formula	symmetry	system	theory	remark	result
Co2FeAl(110)/GdScO3(001) interface	-	-	r2SCAN+rVV10	this method failed a lab check: work of separation	work of separation 1.68 J m-2
Si(001) with a HfGe overlayer	-	-	r2SCAN with HSE06 band edges	-	n-type Schottky barrier height 0.341 eV; p-type Schottky barrier height 0.778 eV
MoTe2/WS2 van der Waals heterostructure	-	-	HSE06 with r2SCAN's spin-orbit shift	-	calculated band gap of WS2 2.04 eV; calculated band gap of MoTe2 1.37 eV
Ba3MgNb2O9(0001)/BiO2(100) interface	-	-	r2SCAN+rVV10	-	work of separation 1.49 J m-2; shortest interfacial contact distance 1.93 Å; interface dipole (ID) -1.26 eV
HfSiO4(100)/WSe2(0001) heterojunction	-	-	r2SCAN+rVV10 with HSE06 band edges	-	VBM of HfSiO4 relative to WSe2 -3.97 eV; CBM of HfSiO4 relative to WSe2 1.90 eV
F-43m ZnS(100) on C2/c BiO2(100)	-	-	r2SCAN+rVV10 with HSE06 band edges	-	VBM of ZnS relative to BiO2 1.49 eV; CBM of ZnS relative to BiO2 2.59 eV
rhombohedral Al2O3(11-23)/MnS(100) interface, coincidence cell 2	-	-	r2SCAN+rVV10	-	work of separation 1.34 J m-2; shortest interfacial contact distance 2.11 Å; interface dipole (ID) -0.957 eV
Ti3P	I-4	(301) surface	r²SCAN	-	surface energy γ 2.2 J m-2
WSSe monolayer (Se side down) contacted by Sb(0001)	-	-	r2SCAN+rVV10 with HSE06 band edges	this method failed a lab check: a barrier's change between two contacts, against spectra	n-type Schottky barrier height 0.791 eV; p-type Schottky barrier height 1.14 eV
WS2 monolayer contacted by Al(100)	-	-	r2SCAN+rVV10	-	energy per unit area to separate the interface into unrelaxed slabs 0.379 J m-2; interlayer distance 3.21 Å; work function Φ of the contact 4.38 eV; change in E_vac after adding the 2D layer 0.112 eV
NaCl(100)/LiCoO2(10-14) heterojunction	-	-	r2SCAN+rVV10 with HSE06 band edges	-	VBM of NaCl relative to LiCoO2 -2.09 eV; CBM of NaCl relative to LiCoO2 0.343 eV
CN2Ta3	P-62m, #189	-	r²SCAN	-	mass per unit volume 14.70 g/cm3; energy relative to the most stable decomposition products 131 meV/atom; atomisation energy per atom 7.85 eV per atom; DOS at EF 0.48 per eV per atom
In0.5Al0.0625Ga0.4375As/Al0.3125Ga0.6875As0.4375Sb0.5625 heterojunction, coherently strained to (001)-oriented InP	-	-	HSE06+SOC	-	CBM of Al0.3125Ga0.6875As0.4375Sb0.5625 relative to In0.5Al0.0625Ga0.4375As 0.745 eV; VBM of In0.5Al0.0625Ga0.4375As relative to Al0.3125Ga0.6875As0.4375Sb0.5625 -0.359 eV; calculated band gap of In0.5Al0.0625Ga0.4375As 0.742 eV; calculated band gap of Al0.3125Ga0.6875As0.4375Sb0.5625 1.13 eV
Cmcm YGe3(010) on Fm-3m NaCl(100)	-	-	r2SCAN+rVV10	-	shortest interfacial contact distance 2.82 Å; interface dipole (ID) 1.60 eV
Ti2GaC(0001)/SrO(100) Schottky contact	-	-	r2SCAN+rVV10 with HSE06 band edges	this method failed a lab check: a barrier's change between two metals on one substrate	n-type Schottky barrier height 1.27 eV; p-type Schottky barrier height 3.50 eV
Pt gate electrode on a-HfO2	-	-	r²SCAN	a learned potential made the glass; this method failed a lab check: effective work function on HfO₂	EWF 5.09 eV